Calculations on LiHf₂Cl₆ (No. 162) (at 1.5 GPa) with HSE06 yield an electronic DOS in a window of about ±0.2 eV centered on the Fermi energy of 0.549 states/eV per atom.
Calculations on YIr₂Si₂ (No. 129) (uniaxially strained by -2.4% along [001]) with vdW-DF-C09 yield an electronic DOS in a window of about ±0.2 eV centered on the Fermi energy of 0.479 states/eV per atom.
Calculations on RuPt4NiSi4 (Amm2) (-0.5% uniaxial strain along [100]) with WC yield an electronic DOS in a window of about ±0.2 eV centered on the Fermi energy of 0.476 states/eV per atom.
Calculations on MgNi₄Zn₃ (No. 123) with r²SCAN+rVV10 yield an electronic DOS in a window of about ±0.2 eV centered on the Fermi energy of 0.269 states/eV per atom.
With LDA, we obtain for cubic Laves phase ScCo₂ (at the lattice parameters of UCo₂) an electronic DOS in a window of about ±0.2 eV centered on the Fermi energy of 1.281 states/eV per atom and a highest spin magnetic moment among all atomic sites of 0.000 Bohr magnetons.
Calculations on MgZnLa₂Ge₂ (No. 71) with r²SCAN+SOC yield an electronic DOS in a window of about ±0.2 eV centered on the Fermi energy of 0.469 states/eV per atom.
Calculations on Y₅PAs₄ (No. 71) (biaxially strained by +1.6% in the (001) plane) with PBEsol yield an electronic DOS in a window of about ±0.2 eV centered on the Fermi energy of 0.115 states/eV per atom, a ΔE vs. the undeformed cell of 5.912 meV atom⁻¹ and an average in-plane stress (tensile positive) of 2.593 GPa.
Calculations on Co₂Al₃ (No. 139) with WC yield an electronic DOS in a window of about ±0.2 eV centered on the Fermi energy of 0.467 states/eV per atom, a spin polarization ratio near the Fermi energy of -2.44 % and a highest spin magnetic moment among all atomic sites of 0.538 Bohr magnetons.
With r2SCAN, we obtain for ZrVCu2Sn4 (P4mm) an electronic DOS in a window of about ±0.2 eV centered on the Fermi energy of 0.353 states/eV per atom, an isotropic shear modulus μ (Hill approximation) of 44.33 GPa, a Young's modulus (Voigt–Reuss–Hill average) of 116.5 GPa, an elastic stiffness constant C11 of 170.1 GPa, an elastic stiffness constant C12 of 81.00 GPa and an elastic stiffness constant C13 of 72.97 GPa.
Calculations on Hf₂ZrS₄Te₂ (No. 156) with r²SCAN+D3(BJ) yield an electronic DOS in a window of about ±0.2 eV centered on the Fermi energy of 0.197 states/eV per atom.
Calculations on FeNi₃S₄ (No. 215) (+3% biaxial (001) strain at constant perpendicular cell length) with r2SCAN yield an electronic DOS in a window of about ±0.2 eV centered on the Fermi energy of 0.531 states/eV per atom, a spin polarization ratio near the Fermi energy of 54.81 % and a highest spin magnetic moment among all atomic sites of 2.077 Bohr magnetons.
With r²SCAN+rVV10, we obtain for Ni₅TiS₂ (No. 139) an electronic DOS in a window of about ±0.2 eV centered on the Fermi energy of 0.584 states/eV per atom.
Calculations on Y₂TiIrSi₂ (No. 115) (at the lattice parameters of Y₂TiCoSi₂) with vdW-DF-cx yield an electronic DOS in a window of about ±0.2 eV centered on the Fermi energy of 1.107 states/eV per atom.
With r2SCAN, we obtain for V₂GaC (No. 194) an electronic DOS in a window of about ±0.2 eV centered on the Fermi energy of 0.564 states/eV per atom.
With PBEsol, we obtain for TiFeGa (No. 107) an electronic DOS in a window of about ±0.2 eV centered on the Fermi energy of 0.561 states/eV per atom, an average Fermi velocity of 1.968 10⁵ m/s, a spin polarization ratio near the Fermi energy of 25.62 %, an isotropic shear modulus μ (Hill approximation) of 69.41 GPa, a Young's modulus (Voigt–Reuss–Hill average) of 182.1 GPa and an elastic stiffness constant C11 of 219.1 GPa.
With TPSS, we obtain for Fe₂ZnSi (No. 123) (uniaxially strained by +1.5% along [001]) an electronic DOS in a window of about ±0.2 eV centered on the Fermi energy of 0.880 states/eV per atom, an average Fermi velocity of 2.813 10⁵ m/s, a spin polarization ratio near the Fermi energy of -69.42 % and a highest spin magnetic moment among all atomic sites of 0.781 Bohr magnetons.